HSE06 on r²SCAN geometries gives an O atom (bonded to 1 In and 3 Zn; 2.42 Å from the defect) at interstitial H (charge -1; as H on metal; nearest metals Zn at 1.6 Å, Zn at 1.7 Å, Zn at 2.7 Å, Zn at 2.8 Å and In at 2.8 Å) in amorphous In-Zn-O with In:Zn = 1:5 (remark: such values missed their lab check; a learned potential made the glass; usually not the lowest form at this charge) a ¹⁷O NMR quadrupolar coupling parameter C_Q of 2.33 MHz. transition-state theory on optB88-vdW//r²SCAN+rVV10 predicts that the reaction [S]* + Hf(MeCp)2Me(OMe) → Me* + [S]Hf(MeCp)2(OMe)* (Hf(MeCp)2Me(OMe) = methoxo(methyl)bis(methylcyclopentadienyl)hafnium) at a full inhibitor layer of butanethiol (bound by BuSH → C4H9* + S* + ½ H2; 2.7 per nm²) on clean W(110) (1.48 nm² supercell, gas pressure 10 Pa) (remark: not checked against measurements; from a constrained structure, not a true saddle; with estimated vibrations) has a log10 of the rate constant from the adsorbed state in s⁻¹ at 250 °C of 0.4. r²SCAN on r²SCAN+rVV10 geometries gives intact adsorbed EtSH on bare Rh(111) (coverage 1.01 per nm²) (remark: at best metastable, as a reacted form is lower) a work function with the adsorbate present of 4.00 eV. r²SCAN+rVV10 predicts that the etch step CH2F2(g) → CH2F (on 1 N) + F (on 1 Si) (CH2F2 breaking its C-F bond) on clean β-Si3N4(0001) surface (supercell cross-section 1.50 nm²) (remark: the surface is metastable, as it has a lower form) has a fluorine–carbon separation in the transition state for the bond that breaks of 2.36 Å. r²SCAN on r²SCAN+rVV10 geometries predicts that a Si atom (in H3NSi3; bonded to H and N, and to 2 Ir of the surface; one of 2 alike) of reacted trisilylamine (split into H3NSi3 (on Ir) and 6 × H (on Ir)) on clean Ir(111) (adsorbate coverage of 0.98 per nm²) (remark: other products may be lower) has a ground-state partial charge on Si from Bader analysis of 2.31 e, an atoms-in-molecules (AIM) charge on Si with the core vacancy present and its charge counted of 1.18 e and an adsorbate's uptake of Bader electrons in response to core ionisation (overstates the charge transfer) of 1.76. ωB97X-D3(BJ) predicts that gaseous 1-C4F8⁻ (doublet, anion of: octafluoro-1-butene) has a ZPE of 1.168 eV. ωB97M-V//ωB97X-D3(BJ) predicts that electron-impact cracking of SiCl2(OH2) gas to SiCl2⁺ + H2O + 2e⁻ (remark: not checked against measurements) has a reaction threshold energy from thermochemistry at 0 K of 10.10 eV. r2SCAN meta-GGA predicts that an O atom (bonded to 1 In, 1 Ga and 1 Zn; 3.59 Å from the defect) at interstitial H (charge -1; as a hydroxyl; nearest metals Ga at 2.5 Å, In at 2.6 Å, Zn at 2.8 Å, In at 3.0 Å and In at 3.1 Å) in amorphous InGaZnO4 with a low mass density of 5.24 g cm⁻³ (remark: not checked against measurements; a learned potential made the glass; metals trap two of the electrons, and in HSE06 such forms are almost never as stable as charge +1; without the cell's charged background, about 0.2 eV higher per unit of positive charge; with the core hole its sign may differ) has an O 1s binding energy shift without final-state effects, relative to the O average in the defect-free film of 0.01 eV and an O 1s BE shift (initial state only, same atom, defective minus pristine) of 0.10 eV.